r2SCAN+rVV10 predicts that monoclinic francium scandium oxide (Fr2Sc4O7) in P21/c has a V/N of 15.8 A^3/atom. HSEsol gives tetragonal Ba12S28SnZn12Zr in I4/m a V/N of 23.8 A^3/atom. r²SCAN gives a (1-10) slab of triclinic barium copper hafnium oxide (Ba16CuHf3O24) in P-1 an ionization potential (IP) of 3.34 eV. DD-r2SCANH with spin-orbit coupling gives AsSe2 in C2 a difference between the lowest direct and fundamental band gaps (E_dir − E_g) in DD-r2SCANH of 0.11 eV. r²SCAN gives monoclinic titanium niobium carbide (TiNb5C4) in C2/m a magnetic moment per atom of 0.00 Bohr magnetons per atom. r2SCAN+rVV10 predicts that orthorhombic indium aluminum sulfide (In4Al2S9) in Cmc21 has a magnetic moment per atom of 0.00 Bohr magnetons per atom. HSE06 predicts that orthorhombic yttrium hafnium sulfide (Y2HfS5) in Pnma has a calculated E_g^dir of 2.03 eV and a calculated band gap including spin-orbit coupling of 2.00 eV. r²SCAN gives tetragonal yttrium cobalt silicide (YCo2Si2) in I4/mmm a V/N of 14.4 A^3/atom. PBEsol gives the (110) surface of Ir3PtP2 in I41md a surface energy of 1.88 J/m^2. LDA predicts that a hydrogen interstitial defect in hexagonal strontium nickel rhodium arsenide (SrNi3Rh3As4) in P-6m2 has a H binding energy (one added atom) of -0.56 eV, a ΔV on adding one H atom of 4.0 Å^3 and a M_tot(host cell + one H atom) − M_tot(host cell) of 0.00 μB. r2SCAN+rVV10 gives trigonal potassium nickel carbide (K2NiC2) in P-3m1 a magnetic moment per atom of 0.00 Bohr magnetons per atom. r2SCAN+U+rVV10 predicts that monoclinic sodium nickel cobalt oxide (NaNi2CoO6) in C2/m has a V/N of 11.0 A^3/atom.